DFT results

Formula & System & Functional & Remark & Transition level above valence band of 4H-SiC (+1/0) [eV] & Transition level below conduction band of 4H-SiC (+1/0) [eV] & Transition level above valence band of amorphous SiO2 (+1/0) [eV] & Transition level below conduction band of amorphous SiO2 (+1/0) [eV] \\
\hline
V_O near the SiO$_2$/4H-SiC(1-100) interface & a-SiO$_2$ side, 1.3 Å from interface 1, site with 2 Si nearest neighbors & DFT-HSE06 & one site in one model; one charge is only metastable; not converged with the cell's size; this method missed its lab check & -1.11 & 4.24 & 1.07 & 6.40 \\